(Zn, Ge)-codoped w-AlN with Zn on 16.7% and Ge on 16.7% of cation sites, fully relaxed, single Al<sub>32</sub>Zn<sub>8</sub>Ge<sub>8</sub>N<sub>48</sub> SQS by HSE06 (remark: the same calculation in r2SCAN+rVV10 missed its lab check) -> thickness coupling coefficient kt² 3.7 %
wurtzite GaN with In on 8.33% of the cation sites, (0001) film at -3% biaxial strain, one quasi-random Ga44In4N48 cell by LDA (remark: not checked against measurements) -> thickness coupling coefficient kt² 0.7 %